Computed values

SrRh2P2 (I4/mmm)
functional: r2SCAN
volume per atom: 18.4 Å3/atom

MnSi6C5N2 (I-4m2)
functional: r2SCAN
volume per atom: 10.4 Å3/atom

As1 Bi1 O1 Sr4 (I4mm, No. 107)
functional: r²SCAN+rVV10
volume per atom: 29.5 Å3/atom

As1 Sb1 Te3 (P2₁/m, No. 11)
functional: r²SCAN+rVV10
volume per atom: 30.6 Å3/atom

Ir3 Mg1 Ru2 (P4/mmm, No. 123)
functional: r2SCAN
volume per atom: 14.3 Å3/atom

Ba3 S1 Sn1 (R3c, No. 161)
functional: r2SCAN
volume per atom: 42.2 Å3/atom

Mg4ZnO5 (I4/m)
functional: r2SCAN
volume per atom: 9.4 Å3/atom

In1 Mo1 O4 (Cmmm, No. 65)
functional: r²SCAN+U
volume per atom: 12.1 Å3/atom